DFT results

* defect chalcopyrite HgIn<sub>2</sub>Te<sub>4</sub>, wavelength: 670, thickness: 2500, diameter: 30, bias: 5, gap: HSE06, bands: semilocal, hole mobility: 15, shift: 0.8: a photodiode's simulation (drift-diffusion from r2SCAN+rVV10 and HSE06, with an input set by hand) (remark: with an input set by hand) photodiode cut-off frequency 1.13 GHz, QE (λ = 670 nm) 61 %, efficiency-bandwidth product 0.69 GHz, saturation photocurrent density 319.5 A/cm²
* ordered MgSn<sub>0.5</sub>Si<sub>0.5</sub>P<sub>2</sub> in No. 82: a photodiode's simulation (drift-diffusion, with HSE06's gap and AMSET on r2SCAN's bands) photodiode cut-off frequency 14.30 GHz, efficiency-bandwidth product 14.30 GHz, saturation photocurrent density 1157.5 A/cm², QE (λ = 213 nm) 100 %
* Sn1 Te4 Tl2 Zn1 in No. 121: a photodiode's simulation (drift-diffusion, with HSE06's gap and AMSET on r2SCAN's bands) photodiode cut-off frequency 6.44 GHz, efficiency-bandwidth product 6.44 GHz, saturation photocurrent density 823.8 A/cm², QE (λ = 530 nm) 100 %
* Ag2 Ba2 Se3 in No. 12, wavelength: 850, thickness: 1500, diameter: 30, bias: 3, gap: HSE06, bands: hse06: a photodiode's simulation (drift-diffusion, with HSE06's gap and carriers and r2SCAN+rVV10's spectrum) (remark: for evenly absorbed light, since the calculation absorbs none) photodiode cut-off frequency 1.767 GHz, saturation photocurrent density 547.2 A/cm²
* Ge4SiSe6 in Cc, wavelength: 430, thickness: 500, diameter: 20, bias: 1.2, gap: HSE06, bands: hse06: a photodiode's simulation (drift-diffusion, with HSE06's gap and carriers and r2SCAN+rVV10's spectrum) photodiode cut-off frequency 4.78 GHz, QE (λ = 430 nm) 100 %, efficiency-bandwidth product 4.78 GHz, saturation photocurrent density 760.7 A/cm²
* Ag1 Bi1 O1 Te1 in No. 129: a photodiode's simulation (drift-diffusion, with HSE06's gap and AMSET on r2SCAN's bands) photodiode cut-off frequency 2.032 GHz, efficiency-bandwidth product 2.03 GHz, saturation photocurrent density 3022.0 A/cm², QE (λ = 266 nm) 100 %
* Sr2SnO4 in P42/ncm: a photodiode's simulation (drift-diffusion, with HSE06's gap and AMSET on r2SCAN's bands) photodiode cut-off frequency 3.90 GHz, efficiency-bandwidth product 3.90 GHz, saturation photocurrent density 372.0 A/cm², QE (λ = 193 nm) 100 %
* stannite Cu<sub>2</sub>ZnSiTe<sub>4</sub>: a photodiode's simulation (drift-diffusion, with HSE06's gap and AMSET on r2SCAN's bands) photodiode cut-off frequency 42.24 GHz, efficiency-bandwidth product 42.24 GHz, saturation photocurrent density 3079.1 A/cm²
* Bi4 Mg1 O9 in No. 13: a photodiode's simulation (drift-diffusion, with HSE06's gap and AMSET on r2SCAN's bands) photodiode cut-off frequency 1.17 GHz, efficiency-bandwidth product 1.17 GHz, saturation photocurrent density 157.1 A/cm², QE (λ = 355 nm) 100 %
* Bi2 S2 Se1 in No. 166: a photodiode's simulation (drift-diffusion, with HSE06's gap and carriers and r2SCAN+rVV10's spectrum) photodiode cut-off frequency 13.76 GHz, efficiency-bandwidth product 12.07 GHz, saturation photocurrent density 14393.9 A/cm², QE (λ = 940 nm) 88 %